First-principles data

Compound  Space group  Case  Theory  Remark  Result
Ga2Al2N3As  Cm  +1.5% uniaxial strain along [001], other dimensions held  PBE  -  calculated band gap Eg 0.00 eV
Ag3NbS4  P-43m  -  LDA  without LO-TO splitting  top zone-centre optical mode 390 cm⁻¹